Simulation summary

r2SCAN+rVV10 gives a sheet of GeBi2SeTe3 (two monolayers stacked with a 180° twist, selenium above bismuth) (remark: doubtful: it includes the strain energy of another functional's geometry) an interlayer binding energy Eb of the two sheets of 0.267 J/m^2.